DFT results

[DFT-r2SCAN] CrNb12O10 (I4mm): shear modulus = 126 GPa, Young's modulus = 318 GPa
[DFT-r2SCAN] Cr2GeO5 (C2/c): volume = 10 Å³/atom
[DFT-HSE06] Ga4AlAs5 (I-4): calculated band gap = 1.7 eV; vs experimental value: Al0.2Ga0.8As (alloy, F-43m): band gap 1.76 eV (film, low temperature, -400 mV bias, photocurrent onset)
[DFT-r2SCAN] BaPtI6 (R-3), without spin polarization: density = 5.57 g/cm³, cohesive energy = 2.77 eV/atom
[r2SCAN+U] IrVO3 (R3c): density = 9.20 g/cm³, energy above competing phases = 191 meV/atom
[DFT-r2SCAN] Be2Al6O11 (P-1): shear modulus = 148 GPa, Young's modulus = 366 GPa
[r2SCAN+U] Cu6SnO8 (Fm-3m): density = 5.41 g/cm³, energy above competing phases = 57 meV/atom
[r2SCAN+rVV10] Ga5BiP4 (I-4): net moment = 0.0 μB/atom